Computed values

compound, case, method, remark, "reaction energy with the products still adsorbed, referenced to the separated reactants [eV]"
amorphous HfO2 with 6.7 OH per nm², "reaction O-[C5H10F3Si]* + Hf(NMe2)4 → O-Hf(NMe2)3* + [C5H10F3Si]NMe2 (Hf(NMe2)4 = tetrakis(dimethylamido)hafnium) at a full inhibitor layer of (dimethylamino)dimethyl(3,3,3-trifluoropropyl)silane (bound by SiMe2(C2H4CF3)(NMe2) + H* → SiC5H10F3* + C2H7N; 1.7 per nm²), less one molecule per cell,, 1.19 nm² cell", ωB97M-V//r2SCAN+rVV10, not checked against measurements; one patch of a glass that a learned potential made, -1.41